GdCoC(001) surface (space group P4_2/mmc, #131); DFT (r2SCAN); work function 2.37 eV